Relaxed structures from a DFT study of an As vacancy near the interface of Al2O3 on In0.5Ga0.5As(110)

They can include metastable forms and reference structures, such as a clean host or a free molecule. Learned potentials proposed many of the starting structures, and made any amorphous part.

A periodic cell (Al60As53Ga30H4In24O90, charge +3), relaxed in r2SCAN:
261
Lattice="11.849 0 0 0 12.4576 0 0.4713 -0.3127 30.4117" pbc="T T T"
As 1.746 4.09 0.151
As 1.753 8.159 0.231
As 7.399 8.25 0.217
As 1.724 12.385 0.312
As 7.853 4.122 0.422
Ga 3.22 6.095 0.498
Ga 9.126 1.882 0.623
Ga 8.937 6.437 0.671
Ga 8.979 10.024 0.741
Ga 2.867 2.049 0.832
Ga 2.835 10.248 0.783
As 7.785 12.264 0.815
H 8.603 12.3 2.093
In 0.324 4.093 2.35
In 0.366 8.177 2.448
In 6.222 4.121 2.513
In 6.147 8.175 2.503
In 0.278 12.322 2.494
As 10.573 2.002 2.607
As 4.554 2.086 2.627
As 4.528 6.132 2.621
As 10.518 6.166 2.555
As 4.491 10.225 2.614
As 10.539 10.217 2.635
In 5.936 12.355 2.715
Ga 9.125 1.954 4.633
As 1.792 4.069 4.588
As 7.777 4.06 4.641
Ga 9.16 6.125 4.64
As 7.754 8.195 4.604
As 1.837 12.359 4.638
Ga 3.184 2.002 4.697
Ga 3.227 6.088 4.686
As 1.835 8.169 4.654
Ga 3.172 10.246 4.689
Ga 9.125 10.255 4.66
As 7.721 12.349 4.677
As 10.482 1.974 6.721
In 0.244 4.039 6.688
In 6.201 4.042 6.739
As 10.49 6.127 6.745
In 0.253 8.186 6.736
In 6.19 8.177 6.697
As 4.585 10.27 6.721
As 10.504 10.285 6.719
In 0.261 12.358 6.714
As 4.577 1.986 6.765
As 4.581 6.119 6.758
In 6.177 12.352 6.776
Ga 9.152 1.944 8.81
Ga 3.231 1.966 8.846
As 1.844 4.038 8.786
As 7.782 4.029 8.849
Ga 3.228 6.091 8.819
Ga 9.156 6.092 8.834
As 1.846 8.177 8.837
As 7.787 8.179 8.787
Ga 3.223 10.239 8.768
Ga 9.158 10.244 8.782
As 1.866 12.344 8.795
As 7.788 12.335 8.836
As 4.611 10.247 10.8
As 10.537 10.233 10.832
As 4.592 1.976 10.944
As 10.546 1.97 10.874
In 0.306 4.025 10.894
As 4.59 6.087 10.885
As 10.537 6.098 10.928
In 6.199 8.141 10.863
In 0.275 12.322 10.866
In 6.18 12.344 10.9
In 6.237 4.035 10.972
In 0.308 8.156 10.972
Ga 3.265 10.189 12.85
Ga 9.119 10.196 12.838
As 7.863 -0.104 12.905
Ga 9.189 1.966 12.939
As 1.902 12.27 12.931
Ga 3.238 1.902 13.038
As 1.899 4.013 12.99
Ga 3.384 6.026 13.046
Ga 9.201 6.118 13.017
As 1.939 8.111 13.05
As 7.765 8.129 12.96
As 7.813 4.031 13.101
As 4.89 10.226 14.675
In 11.97 12.277 14.824
As 10.445 10.183 14.874
As 10.624 2.015 15.023
In 6.108 7.9 15.004
In 6.419 -0.129 15.058
As 4.638 1.827 15.123
In 0.329 4.239 15.051
In 6.104 4.039 15.153
As 10.607 6.288 15.163
In 0.479 8.386 15.226
As 4.38 5.996 15.27
Ga 3.777 10.458 16.741
Ga 8.977 10.155 16.839
Ga 9.3 1.425 17.022
Ga 3.092 1.491 17.026
As 1.559 11.944 17.032
As 8.047 3.696 17.063
Ga 9.085 5.963 17.094
Ga 1.171 3.133 17.222
As 7.624 7.982 17.163
As 7.66 12.175 17.341
As 1.739 9.415 17.413
H 4.61 11.187 17.844
O 2.974 6.64 18.306
O 10.284 10.16 18.298
H 7.296 3.744 18.384
O 11.848 3.277 18.703
O 10.491 0.828 18.853
O 3.447 1.296 18.987
O 4.85 4.084 19.032
O 9.903 5.632 18.952
Al 3.64 5.34 19.207
Al 10.814 11.585 19.23
Al 2.044 0.106 19.396
Al 3.618 7.84 19.403
O 4.976 9.036 19.431
Al 11.253 4.704 19.524
Al 6.918 8.498 19.552
O 7.921 9.947 19.599
Al 9.642 9.227 19.701
O 8.689 7.773 19.909
O 0.582 11.349 19.878
Al 11.256 1.995 19.997
Al 3.932 2.715 19.953
O 2.626 4.105 20.066
O 6.122 11.589 20.069
O 3.046 11.185 20.169
O 1.119 1.394 20.314
Al 6.105 4.081 20.318
Al 8.837 6.138 20.301
O 4.472 6.526 20.286
Al 4.722 10.582 20.28
O 5.828 2.352 20.374
O 2.156 8.329 20.407
Al 1.665 10.065 20.427
O 7.214 5.454 20.462
O 0.562 5.708 20.48
O 11.215 8.636 20.612
Al 6.163 0.716 20.738
O 9.914 10.864 20.737
O 10.562 3.612 20.769
Al 7.921 11.225 20.75
Al 0.678 7.45 20.968
O 7.912 0.564 21.054
O 6.55 8.014 21.302
Al 1.674 4.619 21.472
Al 5.765 6.394 21.492
O 10.596 1.2 21.616
O 3.467 2.292 21.681
Al 1.814 1.829 21.849
O 5.313 4.571 21.844
O 9.677 5.991 21.905
Al 11.072 10.039 21.945
O 5.072 0.457 22.045
O 1.072 9.984 22.118
O 4.862 10.2 22.062
Al 8.916 1.429 22.171
Al 9.972 4.248 22.325
O 7.646 10.498 22.372
O 1.005 3.254 22.459
Al 6.338 9.275 22.516
O 8.577 3.143 22.634
O 2.557 5.487 22.686
O 0.443 7.098 22.733
O 1.332 0.535 22.964
Al 11.38 0.462 23.023
Al 4.723 2.01 23.003
Al 10.506 7.21 23.032
O 5.06 6.677 23.074
O 10.314 8.939 23.137
Al 4.643 11.623 23.198
Al 4.272 5.077 23.322
O 10.941 11.291 23.285
O 8.83 0.462 23.661
O 10.995 4.423 23.729
Al 1.86 9.697 23.671
O 2.783 8.213 23.816
O 6.327 1.96 23.895
Al 1.879 6.648 23.914
Al 7.85 11.408 23.932
O 4.191 3.464 24.033
Al 7.447 3.299 24.134
O 3.115 10.918 24.105
O 6.141 11.7 24.148
O 3.983 0.774 24.163
O 6.056 8.751 24.154
O 11.065 1.607 24.318
Al 12.193 3.037 24.284
Al 4.434 7.699 24.366
Al 2.247 0.606 24.493
O 10.034 6.77 24.649
Al 10.626 10.078 24.584
O 6.773 4.766 24.659
O 1.959 2.291 24.925
O 3.54 6.062 24.884
O 0.603 9.719 24.887
O 8.778 10.31 24.945
Al 9.388 1.294 25.193
Al 5.876 0.649 25.277
O 8.701 2.935 25.346
Al 11.14 5.378 25.269
O 0.83 6.412 25.39
Al 3.614 2.821 25.562
O 11.987 3.871 25.847
O 7.624 0.461 25.933
Al 6.467 8.535 25.877
Al 3.246 11.043 25.937
O 1.984 -0.169 26.033
O 7.432 7.034 26.068
O 4.728 8.225 26.095
Al 9.177 7.063 26.183
O 4.93 1.838 26.343
Al 6.752 5.335 26.297
O 4.848 11.514 26.291
O 10.69 10.336 26.371
Al 3.707 5.645 26.621
O 2.914 4.023 26.712
Al 0.577 9.966 26.749
O 10.002 1.421 26.84
O 10.114 5.679 26.772
O 2.441 9.738 26.803
Al 8.896 10.125 26.776
O 7.047 9.846 26.906
Al 8.896 3.07 27.14
O 5.286 5.486 27.105
Al 1.109 6.832 27.141
Al 1.247 3.692 27.217
O 9.361 8.4 27.306
O 2.825 6.989 27.422
O 7.645 4.33 27.491
Al 3.656 8.595 27.495
O 12.085 8.295 27.585
Al 7.839 0.353 27.704
Al 5.671 10.763 27.679
Al 1.693 0.351 27.789
O 0.875 2.003 27.791
O 0.678 5.276 27.95
O 0.438 11.489 27.95
O 8.998 11.484 27.981
Al 4.887 1.249 28.088
Al 11.013 1.867 28.188
O 6.201 -0.097 28.288
O 3.312 0.606 28.258
O 7.966 2 28.258
O 10.328 3.513 28.288
Al 10.79 5.214 28.343
O 4.648 9.614 28.477
Al 10.597 8.269 28.614
Al 10.66 11.493 28.759
Al 6.895 3.329 28.87
O 5.371 2.581 29.073
O 10.485 6.615 29.357
O 10.666 0.73 29.476
O 10.557 9.828 29.487
H 4.784 5.826 29.791

A periodic cell (Al60As53Ga30H4In24O90, charge +3), relaxed in r2SCAN:
261
Lattice="11.849 0 0 0 12.4576 0 0.4713 -0.3127 30.4117" pbc="T T T"
As 1.695 4.056 0.159
As 1.73 8.119 0.222
As 7.381 8.238 0.183
As 1.677 12.319 0.33
As 7.867 4.125 0.426
Ga 3.183 6.048 0.474
Ga 9.123 1.88 0.611
Ga 8.932 6.441 0.653
Ga 8.949 10.028 0.706
Ga 2.803 1.991 0.783
Ga 2.822 10.2 0.765
As 7.771 12.265 0.795
H 8.57 12.29 2.084
In 0.268 4.06 2.351
In 0.321 8.153 2.421
In 6.182 4.08 2.47
In 6.11 8.135 2.461
In 0.216 12.272 2.494
As 4.507 2.047 2.559
As 10.536 1.964 2.619
As 4.492 6.09 2.592
As 10.482 6.142 2.551
As 4.46 10.186 2.611
As 10.481 10.174 2.621
In 5.893 12.324 2.667
Ga 9.064 1.906 4.628
Ga 3.121 1.956 4.615
As 1.735 4.024 4.582
As 7.718 4.008 4.614
Ga 3.172 6.042 4.646
Ga 9.093 6.078 4.614
As 1.794 8.125 4.612
As 7.681 8.142 4.591
Ga 9.048 10.203 4.628
As 1.781 12.31 4.625
As 7.658 12.301 4.649
Ga 3.12 10.204 4.681
As 4.499 1.928 6.673
As 10.412 1.914 6.726
In 0.163 3.986 6.674
In 6.127 3.98 6.696
As 4.515 6.05 6.722
As 10.414 6.072 6.718
In 0.176 8.132 6.657
In 6.107 8.12 6.681
As 4.513 10.216 6.736
As 10.422 10.218 6.679
In 0.174 12.29 6.682
In 6.097 12.3 6.734
Ga 3.099 1.902 8.695
As 1.779 8.101 8.739
Ga 9.066 10.18 8.732
Ga 9.062 1.886 8.811
As 1.732 3.977 8.798
As 7.7 3.962 8.811
Ga 3.14 6.017 8.76
Ga 9.068 6.028 8.797
As 7.698 8.112 8.779
Ga 3.133 10.181 8.782
As 1.759 12.272 8.774
As 7.708 12.267 8.797
As 4.489 1.884 10.725
As 4.512 6.009 10.821
In 0.199 8.061 10.812
As 10.459 10.144 10.766
In 6.075 12.273 10.835
In 12.001 12.265 10.844
As 10.423 1.906 10.916
In 6.108 3.929 10.89
In 0.192 3.958 10.937
As 10.399 6.016 10.908
In 6.107 8.077 10.858
As 4.516 10.168 10.851
Ga 3.137 1.878 12.756
Ga 9.047 10.119 12.765
As 7.819 12.247 12.801
Ga 3.155 5.932 12.861
As 1.779 8.03 12.899
Ga 3.138 10.118 12.893
As 1.809 12.218 12.896
Ga 8.994 5.929 12.966
As 7.665 8.062 12.97
Ga 9.161 1.928 13.07
As 1.753 3.904 13.072
As 7.601 3.899 13.066
As 4.789 1.814 14.65
In 11.77 8.029 14.748
As 10.337 10.18 14.812
In 11.967 12.219 14.894
As 10.395 5.842 15.007
As 4.378 6.046 15.019
In 6.533 12.269 15.007
As 10.716 2.016 15.142
In 6.071 8.091 15.09
As 4.375 10.204 15.062
In 6.104 4.02 15.292
In 0.614 4.152 15.566
Ga 3.577 0.213 15.841
Ga 2.399 6.219 16.577
Ga 2.591 9.646 16.792
Ga 8.973 10.122 16.861
As 1.727 11.952 17.043
Ga 9.419 1.344 17.125
As 8.033 3.642 17.133
Ga 9.063 5.926 17.098
As 0.868 8.012 17.107
As 7.613 7.971 17.215
As 7.642 12.147 17.334
H 3.5 9.269 18.097
O 3.355 6.533 18.222
O 10.319 10.182 18.279
H 7.223 3.666 18.411
O 11.799 3.271 18.661
O 10.517 0.796 18.816
O 9.931 5.651 18.915
O 3.642 1.273 19.193
O 5.005 4.106 19.151
Al 10.913 11.577 19.226
Al 3.772 7.968 19.304
Al 2.27 0.203 19.367
Al 3.823 5.343 19.396
Al 11.294 4.684 19.468
O 5.202 9.093 19.537
Al 7.024 8.553 19.641
Al 9.732 9.252 19.713
O 8.034 9.995 19.661
O 0.729 11.285 19.697
Al 11.346 2.054 19.891
O 8.763 7.799 19.874
Al 4.03 2.725 20.02
O 2.741 4.163 20.146
O 6.22 11.625 20.115
O 2.194 8.383 20.244
O 3.18 11.174 20.171
O 1.175 1.358 20.303
Al 8.92 6.168 20.3
O 4.515 6.671 20.347
O 0.618 5.735 20.447
Al 4.847 10.61 20.39
Al 6.226 4.116 20.455
O 7.293 5.512 20.512
Al 1.786 10.125 20.469
O 5.946 2.414 20.583
O 11.254 8.663 20.647
O 10.042 10.912 20.745
Al 6.21 0.745 20.797
O 10.572 3.686 20.792
Al 8.014 11.279 20.805
Al 0.731 7.477 20.902
O 7.981 0.609 21.08
O 6.699 8.053 21.404
Al 1.701 4.658 21.486
O 10.668 1.242 21.589
Al 5.832 6.48 21.553
Al 1.874 1.856 21.82
O 3.522 2.367 21.766
O 5.366 4.686 21.894
O 9.74 6.067 21.915
Al 11.14 10.071 21.972
O 5.097 0.464 22.084
O 1.151 10.036 22.121
O 4.953 10.215 22.146
Al 9.002 1.498 22.162
Al 10.021 4.318 22.329
O 7.736 10.57 22.432
O 1.047 3.275 22.451
Al 6.453 9.324 22.601
O 8.629 3.2 22.656
O 2.592 5.519 22.716
O 0.52 7.162 22.701
Al 11.451 0.516 23
O 1.407 0.578 22.973
Al 4.779 2.048 23.034
Al 10.582 7.266 23.029
O 5.093 6.753 23.119
O 10.382 8.993 23.172
O 11.018 11.344 23.3
Al 4.697 11.651 23.252
Al 4.311 5.139 23.36
O 8.905 0.537 23.672
O 11.062 4.484 23.725
Al 1.911 9.749 23.697
O 2.83 8.268 23.842
O 6.382 1.998 23.925
Al 1.923 6.702 23.914
Al 7.908 11.507 23.997
Al 7.508 3.336 24.149
O 4.276 3.525 24.078
O 3.167 10.96 24.134
O 4.051 0.821 24.22
O 6.125 8.795 24.222
O 6.189 11.737 24.195
O 11.146 1.66 24.308
Al 0.414 3.097 24.265
Al 4.479 7.762 24.41
Al 2.304 0.672 24.509
O 10.093 6.819 24.648
Al 10.678 10.142 24.608
O 6.852 4.81 24.676
O 2.021 2.354 24.941
O 3.58 6.118 24.915
O 0.656 9.778 24.911
O 8.837 10.377 24.977
Al 9.502 1.366 25.182
Al 5.914 0.702 25.3
Al 11.189 5.423 25.268
O 8.769 2.978 25.359
O 0.875 6.466 25.392
Al 3.676 2.874 25.587
O 12.037 3.915 25.842
O 7.66 0.481 25.938
Al 6.515 8.565 25.937
Al 3.286 11.087 25.961
O 2.044 -0.108 26.053
O 7.483 7.068 26.101
O 4.771 8.274 26.143
Al 9.23 7.101 26.177
Al 6.807 5.37 26.312
O 4.881 11.543 26.341
O 4.974 1.877 26.385
O 10.742 10.377 26.402
Al 3.756 5.69 26.646
O 2.965 4.068 26.741
O 10.068 1.456 26.843
O 10.162 5.717 26.771
O 2.483 9.785 26.835
Al 0.625 10.005 26.773
Al 8.944 10.164 26.797
O 7.094 9.881 26.956
Al 8.944 3.102 27.149
O 5.338 5.525 27.117
Al 1.155 6.869 27.145
Al 1.29 3.73 27.209
O 9.411 8.434 27.308
O 2.867 7.031 27.449
O 7.693 4.359 27.504
Al 3.693 8.639 27.533
O 12.132 8.33 27.6
Al 7.873 0.38 27.702
Al 5.709 10.794 27.721
Al 1.74 0.399 27.798
O 0.919 2.045 27.8
O 0.722 5.313 27.952
O 0.486 11.536 27.965
O 9.041 11.525 27.996
Al 4.926 1.28 28.119
Al 11.059 1.905 28.204
O 6.243 -0.063 28.321
O 3.342 0.659 28.333
O 8.011 2.026 28.254
O 10.37 3.55 28.301
Al 10.834 5.249 28.341
O 4.681 9.649 28.532
Al 10.64 8.296 28.616
Al 10.702 11.525 28.761
Al 6.935 3.353 28.866
O 5.413 2.617 29.094
O 10.512 6.642 29.363
O 10.698 0.763 29.489
O 10.58 9.856 29.49
H 4.728 5.779 29.752

A periodic cell (Al60As53Ga30H4In24O90, charge +3), relaxed in r2SCAN:
261
Lattice="11.849 0 0 0 12.4576 0 0.4713 -0.3127 30.4117" pbc="T T T"
As 1.696 4.089 0.171
As 1.712 8.167 0.219
As 7.382 8.252 0.209
As 1.686 12.381 0.326
As 7.846 4.128 0.435
Ga 3.171 6.098 0.506
Ga 9.118 1.889 0.633
Ga 8.924 6.445 0.673
Ga 8.958 10.031 0.735
Ga 2.804 10.247 0.791
As 7.769 12.273 0.817
Ga 2.816 2.046 0.852
H 8.579 12.3 2.099
In 0.288 4.089 2.382
In 0.334 8.176 2.438
In 6.194 4.116 2.514
In 6.121 8.166 2.494
In 0.239 12.313 2.506
As 10.543 1.996 2.634
As 4.517 2.083 2.631
As 4.493 6.124 2.614
As 10.488 6.167 2.57
As 4.467 10.221 2.61
As 10.499 10.212 2.644
In 5.91 12.355 2.713
As 7.739 4.046 4.647
As 1.754 4.057 4.615
As 1.805 8.16 4.633
As 7.711 8.179 4.609
As 1.801 12.344 4.644
Ga 9.092 1.943 4.661
Ga 3.147 1.985 4.702
Ga 3.195 6.074 4.684
Ga 9.122 6.11 4.656
Ga 3.143 10.235 4.684
Ga 9.081 10.239 4.666
As 7.681 12.341 4.686
As 10.447 1.952 6.749
In 0.213 4.016 6.735
In 6.164 4.017 6.749
In 0.21 8.165 6.7
In 6.153 8.152 6.712
As 4.553 10.251 6.716
As 10.457 10.265 6.722
In 0.222 12.331 6.722
As 4.532 1.968 6.769
As 4.542 6.092 6.753
As 10.45 6.104 6.76
In 6.138 12.334 6.79
Ga 3.182 1.927 8.846
Ga 9.121 1.916 8.849
As 1.79 3.999 8.845
Ga 3.176 6.051 8.805
As 1.808 8.148 8.785
As 7.75 8.141 8.801
Ga 3.192 10.207 8.764
Ga 9.111 10.216 8.788
As 1.824 12.306 8.801
As 7.746 12.313 8.85
As 7.739 3.995 8.858
Ga 9.118 6.052 8.864
As 4.599 10.196 10.789
As 10.478 10.221 10.832
As 4.548 1.926 10.923
As 10.486 1.932 10.927
As 4.549 6.036 10.859
In 0.228 8.122 10.877
In 6.178 8.079 10.9
In 0.238 12.298 10.884
In 6.148 12.306 10.925
In 0.276 3.971 11.011
In 6.182 3.975 10.975
As 10.495 6.039 10.951
Ga 3.222 10.174 12.811
Ga 9.033 10.183 12.829
Ga 3.164 5.974 12.892
As 1.852 8.1 12.928
As 1.863 12.253 12.934
As 7.76 -0.133 12.98
Ga 3.208 1.917 13.01
Ga 9.153 1.917 13.032
As 7.814 8.03 12.966
As 7.752 3.984 13.107
Ga 9.267 5.954 13.13
As 1.788 3.944 13.155
As 10.352 10.097 14.843
As 4.68 10.242 14.763
In 11.922 12.156 14.846
As 4.571 6.015 14.95
In 6.186 8.11 15.012
In 12.035 8.132 14.962
As 4.562 1.869 15.122
As 10.633 1.93 15.067
In 6.274 12.297 15.144
As 10.779 5.823 15.237
In 6.206 3.868 15.269
In 0.755 3.665 15.751
Ga 3.047 7.011 16.502
Ga 3.24 10.437 16.685
Ga 2.779 1.957 16.847
As 1.675 -0.172 16.879
Ga 8.952 10.103 16.853
Ga 9.38 1.317 17.092
Ga 9.17 5.913 17.112
As 1.523 8.676 17.13
As 8.119 3.636 17.155
As 7.639 7.919 17.201
As 7.649 12.122 17.345
H 4.248 10.605 17.88
O 3.513 6.639 18.296
O 10.305 10.126 18.273
H 7.324 3.688 18.449
O 11.788 3.266 18.677
O 10.495 0.781 18.817
O 3.338 1.537 18.804
O 9.951 5.656 18.963
O 4.988 4.119 19.109
Al 10.888 11.55 19.171
Al 2.091 0.189 19.251
Al 3.821 5.337 19.402
Al 11.296 4.674 19.502
O 5.103 9.055 19.525
Al 3.781 7.895 19.56
Al 7.006 8.497 19.618
O 7.991 9.949 19.643
Al 9.705 9.22 19.705
O 0.691 11.278 19.692
Al 11.301 2.035 19.89
Al 3.978 2.734 19.932
O 8.741 7.771 19.92
O 2.725 4.169 20.133
O 6.201 11.621 20.066
O 3.131 11.286 20.156
O 1.127 1.342 20.297
Al 8.91 6.138 20.325
O 2.217 8.403 20.336
Al 4.797 10.643 20.292
O 5.87 2.335 20.398
Al 6.214 4.048 20.412
O 7.279 5.462 20.535
O 0.627 5.739 20.458
O 4.462 6.57 20.511
Al 1.775 10.165 20.479
O 11.25 8.645 20.635
O 10.006 10.884 20.72
Al 6.239 0.72 20.788
O 10.57 3.67 20.814
Al 8.013 11.252 20.763
Al 0.722 7.478 20.944
O 7.984 0.587 21.072
O 6.634 8.01 21.375
Al 1.696 4.642 21.494
O 10.646 1.228 21.598
O 3.502 2.252 21.645
Al 5.877 6.382 21.601
Al 1.836 1.816 21.809
O 5.39 4.559 21.908
O 9.718 6.035 21.942
Al 11.114 10.053 21.954
O 5.123 0.45 22.064
O 1.129 10.031 22.122
O 4.909 10.22 22.067
Al 8.987 1.473 22.173
Al 10.002 4.287 22.351
O 7.701 10.539 22.388
O 1.061 3.253 22.46
Al 6.395 9.313 22.544
O 8.6 3.174 22.656
O 2.597 5.496 22.714
O 0.506 7.137 22.723
O 1.368 0.548 22.967
Al 11.416 0.49 23.008
Al 4.74 2.009 23.004
Al 10.565 7.238 23.044
O 5.151 6.653 23.171
O 10.36 8.964 23.151
Al 4.675 11.629 23.221
O 10.983 11.315 23.286
Al 4.308 5.079 23.369
O 8.876 0.501 23.669
O 11.051 4.452 23.738
Al 1.902 9.706 23.69
O 2.832 8.223 23.814
O 6.345 1.969 23.908
Al 1.92 6.662 23.929
O 4.2 3.456 24.041
Al 7.889 11.455 23.956
O 3.16 10.911 24.122
O 4.004 0.774 24.165
Al 7.469 3.303 24.152
O 6.082 8.789 24.175
O 6.174 11.708 24.166
O 11.108 1.632 24.314
Al 0.39 3.06 24.284
Al 4.474 7.712 24.398
Al 2.267 0.628 24.5
Al 10.661 10.107 24.591
O 6.788 4.763 24.686
O 10.085 6.798 24.662
O 3.56 6.074 24.916
O 0.639 9.733 24.894
O 1.986 2.304 24.951
O 8.814 10.339 24.953
Al 9.448 1.328 25.195
Al 5.901 0.66 25.29
Al 11.179 5.397 25.284
O 8.736 2.955 25.358
O 0.864 6.438 25.401
Al 3.638 2.832 25.582
O 7.65 0.47 25.936
O 12.023 3.888 25.856
Al 6.502 8.555 25.893
Al 3.276 11.057 25.949
O 2.012 -0.158 26.039
O 7.466 7.05 26.07
O 4.765 8.238 26.12
Al 9.213 7.081 26.187
Al 6.781 5.354 26.315
O 4.877 11.529 26.307
O 4.948 1.843 26.355
O 10.724 10.353 26.377
O 2.945 4.034 26.738
Al 3.736 5.658 26.652
O 10.04 1.441 26.848
O 10.142 5.693 26.78
O 2.471 9.751 26.815
Al 0.607 9.981 26.76
Al 8.93 10.145 26.782
O 7.081 9.865 26.922
O 5.318 5.51 27.129
Al 8.927 3.088 27.151
Al 1.273 3.706 27.232
Al 1.139 6.851 27.155
O 9.391 8.418 27.312
O 2.854 7.007 27.445
O 7.677 4.348 27.503
Al 3.687 8.611 27.515
O 12.11 8.313 27.596
Al 7.865 0.368 27.705
Al 5.701 10.778 27.695
Al 1.717 0.364 27.796
O 0.901 2.015 27.805
O 0.704 5.295 27.959
O 0.462 11.502 27.961
O 9.029 11.504 27.987
Al 4.908 1.258 28.102
Al 11.039 1.884 28.207
O 6.23 -0.081 28.301
O 3.334 0.611 28.281
O 7.993 2.015 28.259
O 10.355 3.531 28.305
Al 10.815 5.232 28.354
O 4.676 9.632 28.495
Al 10.622 8.284 28.625
Al 10.685 11.508 28.774
Al 6.916 3.341 28.87
O 5.391 2.6 29.07
O 10.496 6.63 29.368
O 10.679 0.745 29.493
O 10.566 9.842 29.5
H 4.72 5.83 29.785
